Calculated properties

With r2SCAN, we obtain for orthorhombic MgGaAlS4 (space group No. 74) a Fröhlich coupling constant α for electrons of 0.628, a conduction-band polaron binding energy of 31 meV, an effective mass of the electron polaron of 0.21 m₀, a Fröhlich α (holes) of 1.35, an E_b (hole polaron) of 68 meV and a hole effective mass including the polaron correction of 0.98 m₀.
Calculations on triclinic PdSb2F12 (space group No. 2) with r2SCAN+rVV10 and r2SCAN yield a Fröhlich coupling constant α for electrons of 9.04, a Fröhlich α (holes) of 15.0 and a ⟨ħω_LO⟩ of 46 meV.
With r2SCAN+rVV10 and r2SCAN, we obtain for rhombohedral CaIn2P2 (space group No. 166) a Fröhlich coupling constant α for electrons of 0.377, a conduction-band polaron binding energy of 15 meV, an effective mass of the electron polaron of 0.28 m₀, a Fröhlich α (holes) of 0.401, an E_b (hole polaron) of 16 meV and a hole effective mass including the polaron correction of 0.23 m₀.
With r2SCAN+rVV10 and r2SCAN, we obtain for tetragonal Ba5Bi2O2 (space group No. 123) a Fröhlich coupling constant α for electrons of 1.10, a conduction-band polaron binding energy of 25 meV, an effective mass of the electron polaron of 0.26 m₀, a Fröhlich α (holes) of 1.13, an E_b (hole polaron) of 25 meV and a hole effective mass including the polaron correction of 0.33 m₀.